DFT results

With r2SCAN, we obtain for Sr2Zn4InGaGe2 (space group Amm2) (on the lattice of Sr2Zn4AlGaGe2) a mean distance to the nearest neighbour of 2.688 Å and a mean distance from the In site to its 5 nearest neighbours of 2.667 Å.
Calculations on emplectite CuBiS2 (uniaxially strained by -2.4% along [001], zero transverse strain) with r2SCAN yield a mean distance to the nearest neighbour of 2.357 Å, a shortest distance from Bi to its first shell of neighbours of 2.566 Å and a longest distance from Bi to its first shell of neighbours of 2.670 Å.
With r2SCAN, we obtain for SrAg2PbS4 (space group I-42m) (uniaxially strained by +1.5% along [100], zero transverse strain) a mean distance to the nearest neighbour of 2.621 Å, a shortest distance from S to its first shell of neighbours of 2.505 Å and a longest distance from S to its first shell of neighbours of 2.510 Å.
Calculations on VCu (space group P4/mmm) with r2SCAN (remark: doubtful) yield a mean distance to the nearest neighbour of 2.455 Å, a lattice constant a of 2.455 Å and a lattice constant c of 4.064 Å.
With HSE06, we obtain for Mg2Sn2P3As (space group C2) ((001) plane strained biaxially by +2.25%, remaining dimensions unchanged) a mean distance to the nearest neighbour of 2.567 Å, a shortest distance from As to its first shell of neighbours of 2.621 Å and a longest distance from As to its first shell of neighbours of 2.671 Å.
With r2SCAN, we obtain for ZrNb3C2N2 (space group P4/mmm) (on the lattice of TiNb3C2N2) a mean distance to the nearest neighbour of 2.202 Å and a mean distance from the Zr site to its 6 nearest neighbours of 2.205 Å.
Calculations on BaAu2B2 (space group I4/mmm) (same cell size and shape as BaRh2B2) with r2SCAN yield a mean distance to the nearest neighbour of 2.450 Å and a mean distance from the Au site to its 4 nearest neighbours of 2.242 Å.
With r2SCAN+D3(BJ), we obtain for ordered WS1.5Te0.5 (space group P3m1) (uniaxially strained by +2% along [11-20], zero transverse strain) a mean distance to the nearest neighbour of 2.461 Å, a shortest distance from S to its first shell of neighbours of 2.405 Å and a longest distance from S to its first shell of neighbours of 2.438 Å.